Computed values

amorphous MoO3 with 4.1 OH per nm² (a model of molybdenum's native oxide), carrying the product of Ru(dmbd)(CO)3 → Ru(dmbd)(CO)2* + CO, H2 adsorbed, 1.46 nm² cell
functional: HSE06-D3(BJ)//r2SCAN+rVV10
remark: not checked against measurements; one patch of a glass that a learned potential made; the precursor's own reaction is doubtful
molecular adsorption energy, E(surface + molecule) − E(surface) − E(molecule): -0.24 eV

disordered RuO2 layer on Ru(0001), with 3.8 OH per nm² (a model of ruthenium's native oxide), HfCl4 adsorbed on a full inhibitor layer of pyridine (bound by pyridine → pyridine*; 1.9 per nm²), 1.57 nm² cell
functional: rev-vdW-DF2//r2SCAN+rVV10
remark: not checked against measurements; its electronic state is in doubt; one patch of a glass that a learned potential made; the reference layer relaxed to a lower form
molecular adsorption energy, E(surface + molecule) − E(surface) − E(molecule): -2.50 eV

clean Co(0001) surface, (2,4-dimethylpentadienyl)(ethylcyclopentadienyl)ruthenium adsorbed, 0.84 nm² cell
functional: optB88-vdW//r2SCAN+rVV10
remark: not checked against measurements; a lower, reacted state exists
molecular adsorption energy, E(surface + molecule) − E(surface) − E(molecule): -1.16 eV

clean Pt(111) surface, MoO2Cl2 adsorbed on a full inhibitor layer of acetic acid (bound by AcOH → C2H3O2* + ½ H2; 7.2 per nm²), 1.67 nm² cell
functional: optB88-vdW//r2SCAN+rVV10
remark: not checked against measurements
molecular adsorption energy, E(surface + molecule) − E(surface) − E(molecule): -0.64 eV

HfO2 (amorphous, 6.7 surface F per nm²), bis(ethylcyclopentadienyl)ruthenium adsorbed on a full inhibitor layer of aniline (bound by aniline → aniline*; 3.3 per nm²), less one molecule per cell,, 1.19 nm² cell
functional: ωB97M-V//r2SCAN+rVV10
remark: not checked against measurements; one patch of a glass that a learned potential made; the slab has a lower form
molecular adsorption energy, E(surface + molecule) − E(surface) − E(molecule): -1.23 eV

bare Cu(111), bis(ethylcyclopentadienyl)ruthenium adsorbed on a full inhibitor layer of 1,2-ethanedithiol (bound by ethanedithiol → C2H5S2* + ½ H2; 6.1 per nm²), 1.48 nm² cell
functional: rev-vdW-DF2//r2SCAN+rVV10
remark: not checked against measurements
molecular adsorption energy, E(surface + molecule) − E(surface) − E(molecule): -0.65 eV

a-SiO2 (4.1 OH/nm²), tetrakis(dimethylamido)hafnium adsorbed on a full inhibitor layer of octylphosphonic acid (bound by OctPO3H2 + OH* → PC8H18O3* + H2O; 4.1 per nm²), 1.45 nm² cell
functional: rev-vdW-DF2//r2SCAN+rVV10
remark: not checked against measurements; one patch of a glass that a learned potential made; the slab has a lower form
molecular adsorption energy, E(surface + molecule) − E(surface) − E(molecule): -0.67 eV

bare (100) face of TiN, bis(ethylcyclopentadienyl)ruthenium adsorbed on a full inhibitor layer of 1-octanethiol (bound by OctSH → C8H17S* + ½ H2; 5.6 per nm²), 1.78 nm² cell
functional: rev-vdW-DF2//r2SCAN+rVV10
remark: not checked against measurements; its electronic state is in doubt
molecular adsorption energy, E(surface + molecule) − E(surface) − E(molecule): -0.43 eV

clean Mo(110) surface, Mo(CO)6 adsorbed on a full inhibitor layer of benzenethiol (bound by PhSH → C6H5S* + ½ H2; 2.0 per nm²), less one molecule per cell,, 1.54 nm² cell
functional: optB88-vdW//r2SCAN+rVV10
remark: not checked against measurements; the adsorbed molecule has taken so much charge that it has all but reacted
molecular adsorption energy, E(surface + molecule) − E(surface) − E(molecule): -4.52 eV

clean Ru(0001) surface, (cyclopentadienyl)tris(dimethylamido)hafnium adsorbed on a full inhibitor layer of butyltrihydroxysilane (bound by Si(nBu)(OH)3 → SiC4H11O3* + ½ H2; 5.1 per nm²), less one molecule per cell,, 1.57 nm² cell
functional: rev-vdW-DF2//r2SCAN+rVV10
remark: not checked against measurements; the reference layer relaxed to a lower form
molecular adsorption energy, E(surface + molecule) − E(surface) − E(molecule): -0.61 eV

monoclinic ZrO2(-111), hydroxylated (4.5 bridging OH per nm²), MoCl5 adsorbed on a full inhibitor layer of butanal (bound by butanal + H* → C4H9O*; 3.0 per nm²), less one molecule per cell,, 1.33 nm² cell
functional: rev-vdW-DF2//r2SCAN+rVV10
remark: not checked against measurements
molecular adsorption energy, E(surface + molecule) − E(surface) − E(molecule): -1.32 eV

clean W(110) surface, Mo(CO)6 adsorbed on a full inhibitor layer of trimethoxy(phenyl)silane (bound by SiPh(OMe)3 → SiC9H13O3* + ½ H2; 1.3 per nm²), 1.48 nm² cell
functional: optB88-vdW//r2SCAN+rVV10
remark: not checked against measurements
molecular adsorption energy, E(surface + molecule) − E(surface) − E(molecule): -0.86 eV

a-Al2O3 (7.2 OH/nm²), MoCl5 adsorbed on a full inhibitor layer of phenylphosphonic acid (bound by PhPO3H2 + OH* → PC6H6O3* + H2O; 3.6 per nm²), less one molecule per cell,, 1.11 nm² cell
functional: rev-vdW-DF2//r2SCAN+rVV10
remark: not checked against measurements; one patch of a glass that a learned potential made; the reference layer relaxed to a lower form; the slab has a lower form
molecular adsorption energy, E(surface + molecule) − E(surface) − E(molecule): -0.86 eV

wz-CoO(0001) with 5.7 bridging OH nm⁻², as a model of the native oxide on cobalt, H2O adsorbed on a full inhibitor layer of ethanol (bound by EtOH + OH* → C2H5O* + H2O; 5.7 per nm²), 1.40 nm² cell
functional: r2SCAN+rVV10
remark: this method missed its lab check on layers' densities and losses; includes a rearrangement of the surface; the reference surface relaxed to a lower form
molecular adsorption energy, E(surface + molecule) − E(surface) − E(molecule): -0.82 eV

bare TiSi2 (C54) (001), tetrakis(dimethylamido)hafnium adsorbed on a full inhibitor layer of ethanol (bound by EtOH → C2H5O* + H*; 5.1 per nm²), less one molecule per cell,, 1.57 nm² cell
functional: rev-vdW-DF2//r2SCAN+rVV10
remark: not checked against measurements; the slab has a lower form
molecular adsorption energy, E(surface + molecule) − E(surface) − E(molecule): -0.72 eV

hydroxylated wurtzite ZnO(0001), with 5.6 bridging OH per nm², Mo(CO)6 adsorbed, 1.08 nm² cell
functional: r2SCAN+rVV10
remark: not checked against measurements; the polar slab has an unscreened field
molecular adsorption energy, E(surface + molecule) − E(surface) − E(molecule): -0.59 eV

Si(100)-(2×1), with one NH2 and one H on each dimer, and every NH2 on the same side of the row, (cyclopentadienyl)tris(dimethylamido)hafnium adsorbed, 1.18 nm² cell
functional: ωB97M-V//r2SCAN+rVV10
remark: not checked against measurements
molecular adsorption energy, E(surface + molecule) − E(surface) − E(molecule): -0.87 eV

θ-TaN(0001), with a full layer of NH in the places of the next N, bis(ethylcyclopentadienyl)ruthenium adsorbed, 0.89 nm² cell
functional: RPBE//r2SCAN+rVV10
remark: not checked against measurements; a structure isn't fully relaxed; crowded by its periodic images; its electronic state is in doubt
molecular adsorption energy, E(surface + molecule) − E(surface) − E(molecule): 0.49 eV

bare Ge(100), with buckled dimers (p(2×2)), (tert-butyl)phosphine adsorbed, 1.28 nm² cell
functional: optB88-vdW//r2SCAN+rVV10
remark: not checked against measurements
molecular adsorption energy, E(surface + molecule) − E(surface) − E(molecule): -1.35 eV

OH-terminated 4H-SiC(0001) (one OH per surface Si atom), bis(ethylbenzene)molybdenum adsorbed, 0.98 nm² cell
functional: optB88-vdW//r2SCAN+rVV10
remark: not checked against measurements; an electron probably moves on adsorption; on the hexagonally stacked one of this polytype's two terraces
molecular adsorption energy, E(surface + molecule) − E(surface) − E(molecule): -1.16 eV

OH-terminated hexagonal La2O3(0001) at a coverage of 10.0 OH nm⁻², tetrakis(dimethylamido)hafnium adsorbed on a full inhibitor layer of aniline (bound by aniline + OH* → C6H6N* + H2O; 3.3 per nm²), 1.20 nm² cell
functional: optB88-vdW//r2SCAN+rVV10
remark: not checked against measurements; the slab has a lower form; the surface has many forms, and lower ones may exist
molecular adsorption energy, E(surface + molecule) − E(surface) − E(molecule): -1.02 eV

Si0.5Ge0.5(100)-(2×1):H (1 H per dimer atom), (tert-butyl)phosphine adsorbed, 1.22 nm² cell
functional: optB88-vdW//r2SCAN+rVV10
remark: not checked against measurements; one random arrangement of the alloy
molecular adsorption energy, E(surface + molecule) − E(surface) − E(molecule): -0.47 eV

a-Si3N4 with 4.3 NH2/nm² and 4.3 NH/nm², Mo(CO)6 adsorbed on a full inhibitor layer of octylphosphonic acid (bound by OctPO3H2 + NH2* → PC8H18O3* + NH3; 4.3 per nm²), less one molecule per cell,, 1.16 nm² cell
functional: HSE06-D3(BJ)//r2SCAN+rVV10
remark: not checked against measurements; one patch of a glass that a learned potential made; the reference layer relaxed to a lower form; the slab has a lower form
molecular adsorption energy, E(surface + molecule) − E(surface) − E(molecule): -0.53 eV